DFT results

crystal & case & functional & remark & ¹¹⁹Sn isotropic hyperfine parameter [MHz] & anisotropic part (A∥ − a)/2 of the ¹¹⁹Sn hyperfine interaction [MHz] \\
\hline
rutile O2Sn & substitutional Hg on the Sn site, charge -1, spin 1/2, about C2h symmetry, nucleus: Sn with 6 O at 2.05 to 2.07 Å, 6.73 Å from the atom with the most spin, mean of 2 alike & r2SCAN on HSE06 geometries & the isotropic part lacks core polarization & -33.4 & -2.92 \\